formula & space group & case & functional & remark & result \\
\hline
phosphosilicate glass with one P to eight Si (modelled as Si32P4O74) & - & one HF molecule, at one cell's lowest site, centred 2.43 Å from the nearest atom of the undisturbed glass, closest contact H to O 1.53 Å & r2SCAN+rVV10 & not checked against measurements; the glass is a bond-switching model & solution energy (relative to the free gas, negative if bound) -0.80 eV; ΔZPE of dissolution 0.07 eV \\
a-Al$_{2}$O$_{3}$ & - & one He atom, at one cell's lowest site, centred 2.54 Å from the nearest atom of the undisturbed glass, closest contact He to O 2.58 Å & rev-vdW-DF2 on r2SCAN+rVV10 geometries & not checked against measurements; a learned potential made the glass & solution energy (relative to the free gas, negative if bound) 0.16 eV \\
hexagonal Ti$_{5}$Si$_{3}$ & P6$_{3}$/mcm, hexagonal & W$_{Ti}$ defect, the lowest of the inequivalent sites, rich limits set by the pure elements or spontaneous vacancies, ignoring other compounds & RPBE on r2SCAN geometries & not checked against measurements & heat of solution of bulk tungsten at the Ti-rich limit 0.49 eV; heat of solution of bulk tungsten at the Si-rich limit -0.71 eV \\
cubic RhAl & Pm-3m, cubic & O trapped at a vacancy of Rh, O next to 4 Al and 1 Rh, including the vacancy's formation, O taken from H2O with release of H2, removed Rh referred to the pure element & PBEsol on rescaled r2SCAN geometries & not checked against measurements & solution energy E$_{sol}$ excluding zero-point energy 2.41 eV; solution energy with zero-point vibrational energy (ZPVE) evaluated at the r2SCAN level 2.17 eV \\
Bi atom dissolved interstitially in amorphous Al$_{2}$O$_{3}$ & - & charge 0, mean over cells' lowest sites & r2SCAN & not checked against measurements; a learned potential made the glass & solution energy with bulk bismuth as the reference state 3.63 eV; solution energy with a gas-phase Bi atom as reference 1.35 eV \\
cubic TiN & Fm-3m, cubic & Pd$_{N}$ defect, rich limits set by the pure elements or spontaneous vacancies, ignoring other compounds & RPBE on r2SCAN geometries & not checked against measurements & heat of solution of bulk palladium at the Ti-rich limit 3.94 eV; heat of solution of bulk palladium at the N-rich limit 5.71 eV \\
cubic Ni$_{3}$Al & Pm-3m, cubic & O trapped at a vacancy of Al, O next to 4 Ni and 1 Al, including the vacancy's formation, O taken from O2 gas, removed Al referred to the pure element & r2SCAN & not checked against measurements; run without spin, though r2SCAN would give the crystal moments & solution energy E$_{sol}$ excluding zero-point energy 2.32 eV; solution energy E$_{sol}$ including zero-point energy 2.36 eV \\
trigonal W$_{2}$C & P-31m, trigonal & Cu$_{i}$ defect & PBEsol on r2SCAN geometries & not checked against measurements & impurity formation energy of Cu with μ_Cu = E$_{bulk}$(Cu) 3.28 eV \\
amorphous Nb2O5 & - & one H2 molecule, at one cell's lowest site, centred 2.59 Å from the nearest atom of the undisturbed glass, closest contact H to O 2.38 Å & rev-vdW-DF2 on r2SCAN+rVV10 geometries & not checked against measurements; a learned potential made the glass & solution energy (relative to the free gas, negative if bound) -0.02 eV \\
NiSi & Pnma & Sn on Ni's site & RPBE on r2SCAN geometries & not checked against measurements & defect formation energy of dissolved Sn, chemical potentials fixed by bulk Sn and bulk Ni 4.19 eV \\
cubic NbC & Fm-3m, cubic & Ru$_{C}$ defect & r2SCAN & not checked against measurements & defect formation energy of dissolved Ru, carbon chemical potential from diamond, Ru from its bulk 4.85 eV \\
NiAl & Pm-3m & Li on Al's site, rich limits set by the pure elements or spontaneous vacancies, ignoring other compounds & r2SCAN & not checked against measurements & heat of solution of bulk lithium at the Ni-rich limit -0.23 eV; heat of solution of bulk lithium at the Al-rich limit 0.83 eV \\
Zn atom dissolved interstitially in amorphous Si$_{4}$O$_{5}$N$_{2}$ & - & charge 0, mean over cells' lowest sites & DD-PBE0 on r2SCAN geometries & not checked against measurements; a learned potential made the glass & solution energy with a gas-phase Zn atom as reference -0.75 eV \\
organosilicate glass (SiCOH) with CH3/Si = 1/3 (Si$_{30}$C$_{10}$O$_{55}$H$_{30}$ model) & - & one H2O molecule, at one cell's lowest site, centred 2.73 Å from the nearest atom of the undisturbed glass, closest contact H to O 2.15 Å & rev-vdW-DF2 on r2SCAN+rVV10 geometries & not checked against measurements; the glass is a bond-switching model & solution energy (relative to the free gas, negative if bound) -0.50 eV \\
an extra Ru atom in amorphous GeSe2 & - & charge -1, Fermi level at mid-gap, mean over cells' lowest sites & r2SCAN & not checked against measurements; a learned potential made the glass; the guest binds to a flaw of the glass in some cells; an electronic state is unsure & solution energy with bulk ruthenium as the reference state 0.00 eV; solution energy with a gas-phase Ru atom as reference -6.28 eV \\
In atom dissolved interstitially in amorphous WN & - & relaxed from the largest voids, mean over sites & RPBE on r2SCAN geometries & not checked against measurements; a learned potential made the glass; the glass settled further at some sites & solution energy with bulk indium as the reference state 2.18 eV \\